Computed values

- pristine RuAl(110), O atom (bonded to H and C, and to Ru of the surface) of intact adsorbed acetic acid, coverage 1.00 per nm²: r2SCAN on r2SCAN+rVV10 geometries Bader charge of O (ground state) -1.18 e, Bader charge of O (with the core hole, counting its charge) -0.80 e, adsorbate's gain of Bader electrons with the core hole (which overstates the charge transfer) 0.60